{"compound": "inverse spinel Zn2SnO4", "space_group": "Imma", "system": "(110) surface", "method": "r2SCAN meta-GGA", "remark": "may be polar", "surface energy γ [J m-2]": 1.56}
{"compound": "Th3OsTe2", "space_group": "C2/m", "system": "(131) surface", "method": "r2SCAN+rVV10", "surface energy γ [J m-2]": 0.98}
{"compound": "Sc4ZrN5", "space_group": "I4/mmm", "system": "(110) surface", "method": "r2SCAN meta-GGA", "surface energy γ [J m-2]": 1.44}
{"compound": "CdSnBi2", "space_group": "I-42d", "system": "(312) surface", "method": "r2SCAN meta-GGA", "surface energy γ [J m-2]": 0.37}
{"compound": "RhTe", "space_group": "P63/mmc", "system": "(11-20) surface", "method": "r2SCAN+rVV10", "surface energy γ [J m-2]": 0.69}
{"compound": "ZnBe2Te3", "space_group": "Cc", "system": "(33-1) surface", "method": "r2SCAN+rVV10", "surface energy γ [J m-2]": 0.52}
{"compound": "Tm3Mg2Al", "space_group": "P-3m1", "system": "(12-32) surface", "method": "r2SCAN meta-GGA", "surface energy γ [J m-2]": 1.27}
{"compound": "Sm3GaO6", "space_group": "Cmc2_1", "system": "(131) surface", "method": "r2SCAN meta-GGA", "surface energy γ [J m-2]": 1.33}
{"compound": "ZrSn2", "space_group": "P6222", "system": "(11-20) surface", "method": "r2SCAN meta-GGA", "surface energy γ [J m-2]": 1.18}
{"compound": "RuB2", "space_group": "Pmmn", "system": "(110) surface", "method": "DFT (PBEsol)", "surface energy γ [J m-2]": 2.38}
{"compound": "Y3Rh3Ga8", "space_group": "Immm", "system": "(010) surface", "method": "r2SCAN meta-GGA", "surface energy γ [J m-2]": 1.42}
{"compound": "Li4SrCu2", "space_group": "Cmmm", "system": "(131) surface", "method": "r2SCAN meta-GGA", "surface energy γ [J m-2]": 0.58}
{"compound": "Ti4TaIr", "space_group": "C2/m", "system": "(20-1) surface", "method": "r2SCAN meta-GGA", "surface energy γ [J m-2]": 2.17}
{"compound": "Ag4TeSe2", "space_group": "P1", "system": "(10-2) surface", "method": "r2SCAN+rVV10", "remark": "may be polar", "surface energy γ [J m-2]": 0.49}
{"compound": "rosiaite-type CaSb2O6", "system": "(2-1-12) surface", "method": "r2SCAN meta-GGA", "surface energy γ [J m-2]": 1.17}
{"compound": "MoRhP", "space_group": "Pnma", "system": "(210) surface", "method": "r2SCAN meta-GGA", "surface energy γ [J m-2]": 1.92}